Calculated properties

Q: What does optB86b-vdW on r2SCAN geometries give for vacancy-assisted tungsten migration in AlOs (Pm-3m) (W substituting for Os together with an Os vacancy as the initial state, whose lowest-energy solute-vacancy complex places W on an Al site) (remark: not checked against measurements; may not be converged with the cell's size; the host rearranges differently round the pair and the lone vacancy)?
A: The solute-vacancy binding energy (positive if they attract) is 0.80 eV.

Task: estimate the RPBE on r2SCAN geometries result for vacancy-assisted molybdenum migration in AlSc (Pm-3m) (occupying the Al lattice site, associated with a missing Al atom) (remark: not checked against measurements).
Answer: solute-vacancy binding energy (positive if they attract) -0.13 eV

Task: estimate the RPBE on r2SCAN geometries result for vacancy-assisted magnesium migration in AlRh (Pm-3m) (occupying the Al lattice site, associated with a missing Al atom) (remark: not checked against measurements).
Answer: solute-vacancy binding energy (positive if they attract) -0.08 eV

Q: What does optB86b-vdW on r2SCAN geometries give for vacancy-assisted vanadium migration in Mo3Si (Pm-3n) (occupying the Mo lattice site, associated with a missing Mo atom) (remark: not checked against measurements)?
A: The solute-vacancy binding energy (positive if they attract) is -0.04 eV.

Q: What does PBEsol on r2SCAN geometries give for vacancy-assisted sodium migration in B2Zr (P6/mmm) (occupying the Zr lattice site, associated with a missing Zr atom) (remark: not checked against measurements; may not be converged with the cell's size; a lower, disordered structure isn't counted)?
A: The solute-vacancy binding energy (positive if they attract) is -0.48 eV.

Q: What does optB86b-vdW on r2SCAN geometries give for vacancy-assisted rhodium migration in CoSi2 (Fm-3m) (Rh substituting for Si together with an Si vacancy as the initial state, whose lowest-energy solute-vacancy complex places Rh on an Co site) (remark: not checked against measurements; the host rearranges differently round the pair and the lone vacancy)?
A: The solute-vacancy binding energy (positive if they attract) is 0.58 eV.

Task: estimate the optB86b-vdW on r2SCAN geometries result for vacancy-assisted gold migration in Al2Pt (Fm-3m) (occupying the Al lattice site, associated with a missing Al atom) (remark: not checked against measurements).
Answer: solute-vacancy binding energy (positive if they attract) 0.03 eV

Task: estimate the r²SCAN result for vacancy-assisted hafnium migration in Pd2Si (P-62m) (occupying the Pd lattice site, associated with a missing Pd atom) (remark: not checked against measurements; the whole cell distorts, so it may depend on the cell's size).
Answer: solute-vacancy binding energy (positive if they attract) 0.10 eV

Q: What does PBEsol on r2SCAN geometries give for vacancy-assisted gold migration in B2Nb (P6/mmm) (occupying the Nb lattice site, associated with a missing Nb atom) (remark: not checked against measurements)?
A: The solute-vacancy binding energy (positive if they attract) is 0.80 eV.

Task: estimate the optB86b-vdW on r2SCAN geometries result for vacancy-assisted scandium migration in CTi (Fm-3m) (occupying the Ti lattice site, associated with a missing Ti atom) (remark: not checked against measurements).
Answer: solute-vacancy binding energy (positive if they attract) 0.41 eV

Task: estimate the PBEsol on r2SCAN geometries result for vacancy-assisted aluminum migration in IrSi (Pnma) (substitutional on the Si site, paired with a Si vacancy, b < a < c setting) (remark: not checked against measurements).
Answer: solute-vacancy binding energy (positive if they attract) 0.07 eV

Q: What does RPBE on r2SCAN geometries give for vacancy-assisted antimony migration in CTa (Fm-3m) (occupying the Ta lattice site, associated with a missing Ta atom) (remark: not checked against measurements)?
A: The solute-vacancy binding energy (positive if they attract) is 0.10 eV.

Task: estimate the optB86b-vdW on r2SCAN geometries result for vacancy-assisted hafnium migration in NTa (P-6m2) (occupying the Ta lattice site, associated with a missing Ta atom) (remark: not checked against measurements).
Answer: solute-vacancy binding energy (positive if they attract) 0.27 eV

Q: What does r²SCAN give for vacancy-assisted potassium migration in Si2W (I4/mmm) (occupying the Si lattice site, associated with a missing Si atom) (remark: not checked against measurements; may not be converged with the cell's size)?
A: The solute-vacancy binding energy (positive if they attract) is 1.15 eV.

Q: What does r²SCAN give for vacancy-assisted iridium migration in Si3Ti5 (P63/mcm) (occupying the Ti lattice site, associated with a missing Ti atom) (remark: not checked against measurements)?
A: The solute-vacancy binding energy (positive if they attract) is 0.30 eV.

Task: estimate the r²SCAN result for vacancy-assisted platinum migration in RuSi (Pm-3m) (occupying the Ru lattice site, associated with a missing Ru atom) (remark: not checked against measurements; may not be converged with the cell's size).
Answer: solute-vacancy binding energy (positive if they attract) 0.44 eV

Task: estimate the r²SCAN result for Zn migration by the vacancy mechanism in MoP (P-6m2) (on Mo's site, paired with a vacancy of Mo) (remark: not checked against measurements; a structure wasn't relaxed in its final electronic state).
Answer: solute-vacancy binding energy (positive if they attract) 0.25 eV

Task: estimate the r²SCAN result for vacancy-assisted rhenium migration in AlNi (Pm-3m) (occupying the Al lattice site, associated with a missing Al atom) (remark: not checked against measurements; in the lowest pair an atom of Ni has filled the Al vacancy and left its own site empty).
Answer: solute-vacancy binding energy (positive if they attract) 0.30 eV

Q: What does optB86b-vdW on r2SCAN geometries give for vacancy-assisted iron migration in B2Ta (P6/mmm) (occupying the Ta lattice site, associated with a missing Ta atom) (remark: not checked against measurements)?
A: The solute-vacancy binding energy (positive if they attract) is -0.09 eV.

Task: estimate the RPBE on r2SCAN geometries result for vacancy-assisted nickel migration in RuTi (Pm-3m) (occupying the Ti lattice site, associated with a missing Ti atom) (remark: not checked against measurements).
Answer: solute-vacancy binding energy (positive if they attract) -0.18 eV

Task: estimate the optB86b-vdW on r2SCAN geometries result for vacancy-assisted cadmium migration in CNTi2 (I41/amd) (atomically ordered alloy, impurity substituting for titanium and paired with a vacant titanium site) (remark: not checked against measurements).
Answer: solute-vacancy binding energy (positive if they attract) 0.03 eV

Task: estimate the RPBE on r2SCAN geometries result for vacancy-assisted bismuth migration in Si2Ti (Fddd) (substituting for Si, as a complex with a vacant Si site, axes ordered a < b < c) (remark: not checked against measurements).
Answer: solute-vacancy binding energy (positive if they attract) 0.75 eV

Q: What does PBEsol on r2SCAN geometries give for vacancy-assisted sodium migration in Al3Ru2 (I4/mmm) (occupying the Ru lattice site, associated with a missing Ru atom) (remark: not checked against measurements)?
A: The solute-vacancy binding energy (positive if they attract) is 0.79 eV.

Q: What does optB86b-vdW on r2SCAN geometries give for Li migration by the vacancy mechanism in Ta2C (P-3m1) (on Ta's site, paired with a vacancy of Ta) (remark: not checked against measurements)?
A: The solute-vacancy binding energy (positive if they attract) is 1.00 eV.

Q: What does r²SCAN give for vacancy-assisted silver migration in IrO2 (P42/mnm) (occupying the Ir lattice site, associated with a missing Ir atom) (remark: not checked against measurements; a structure wasn't relaxed in its final electronic state)?
A: The solute-vacancy binding energy (positive if they attract) is 0.09 eV.

Q: What does r²SCAN give for vacancy-assisted gold migration in Si2Zr (Cmcm) (on Si's site, paired with a Si vacancy, axes c < a < b) (remark: not checked against measurements)?
A: The solute-vacancy binding energy (positive if they attract) is -0.23 eV.

Q: What does RPBE on r2SCAN geometries give for vacancy-assisted nickel migration in CZr (Fm-3m) (occupying the C lattice site, associated with a missing C atom) (remark: not checked against measurements)?
A: The solute-vacancy binding energy (positive if they attract) is 0.16 eV.

Task: estimate the PBEsol on r2SCAN geometries result for vacancy-assisted antimony migration in NTa2 (P-31m) (occupying the Ta lattice site, associated with a missing Ta atom) (remark: not checked against measurements; the host rearranges differently round the pair and the lone vacancy).
Answer: solute-vacancy binding energy (positive if they attract) 1.31 eV

Task: estimate the optB86b-vdW on r2SCAN geometries result for vacancy-assisted iridium migration in Ni2Si (Pnma) (substitutional on the Ni site, paired with a Ni vacancy, b < a < c setting) (remark: not checked against measurements).
Answer: solute-vacancy binding energy (positive if they attract) 0.13 eV

Task: estimate the PBEsol on r2SCAN geometries result for Rh migration by the vacancy mechanism in NbSi2 (P6222) (on Nb's site, paired with a vacancy of Nb) (remark: not checked against measurements).
Answer: solute-vacancy binding energy (positive if they attract) 0.31 eV

Task: estimate the optB86b-vdW on r2SCAN geometries result for Os migration by the vacancy mechanism in MoC (P-6m2) (on C's site, paired with a vacancy of C) (remark: not checked against measurements; the host rearranges differently round the pair and the lone vacancy).
Answer: solute-vacancy binding energy (positive if they attract) 1.38 eV

Task: estimate the optB86b-vdW on r2SCAN geometries result for Ni migration by the vacancy mechanism in Nb4N3 (I4/mmm) (on Nb's site, paired with a vacancy of Nb) (remark: not checked against measurements).
Answer: solute-vacancy binding energy (positive if they attract) 0.43 eV